Simulation summary

compound & system & method & remark & ⁷¹Ga quadrupolar coupling constant C_Q [MHz] & EFG asymmetry parameter η \\
\hline
a-InGaZnO4 (cooling rate 3 K/ps) & Ga atom (bonded to 4 O at 1.79 to 1.92 Å), defect-free, quenched sample 5 & DFT-r2SCAN & such values missed their lab check; a learned potential made the glass; the sign means little, as η is near 1 & -25.4 & 0.92 \\